Computed values

PBEsol gives hexagonal HfCuGe (hafnium copper germanide) [P6_3mc] (using the HfCuSn cell parameters) (remark: without LO-TO splitting) a highest Γ-point phonon frequency of 174 1/cm.
PBEsol predicts that CrRh [Pmma] (remark: without LO-TO splitting) has a highest Γ-point phonon frequency of 264 1/cm.
LDA predicts that cubic intermetallic RuCo2Ga [Fm-3m] (remark: without LO-TO splitting) has a highest Γ-point phonon frequency of 233 1/cm.
r2SCAN predicts that tetragonal intermetallic CoNi2Ga [P4/mmm] (using the PtNi2Ga cell parameters) (remark: without LO-TO splitting) has a highest Γ-point phonon frequency of 227 1/cm.